crystal & symmetry & method & remark & result \\
\hline
Fr2CsI3Cl6 & C2/m & DFT (PBEsol) & doubtful & hole effective mass m$_h$* harmonically averaged over directions 1.361 m0 \\
Lu$_3$AgO$_6$ & P2/m & r2SCAN meta-GGA & doubtful & hole effective mass m$_h$* harmonically averaged over directions 2.066 m0 \\
KAgZnS2 & P2/c & r2SCAN meta-GGA & - & hole effective mass m$_h$* harmonically averaged over directions 0.607 m0 \\
CsLi2Bi & Pmmn & DFT-LDA & doubtful & hole effective mass m$_h$* harmonically averaged over directions 0.210 m0 \\
Lu$_3$ScC$_2$F$_4$ & Cm & r2SCAN+D3(BJ) & doubtful & hole effective mass m$_h$* harmonically averaged over directions 0.914 m0 \\
Ca$_3$PF$_3$ & P2$_1$/m & GAM & doubtful & hole effective mass m$_h$* harmonically averaged over directions 1.100 m0 \\
GaB3Sb3As & Pmm2 & vdW-DF3-opt1 & - & hole effective mass m$_h$* harmonically averaged over directions 0.181 m0 \\
Mg4ZnS5 & R-3m & DFT (PBEsol) & - & hole effective mass m$_h$* harmonically averaged over directions 0.860 m0; G$_{Hill}$ 51.32 GPa; VRH-averaged elastic modulus E 127.3 GPa; second-order elastic constant C$_{11}$ 151.5 GPa; second-order elastic constant C$_{12}$ 48.97 GPa \\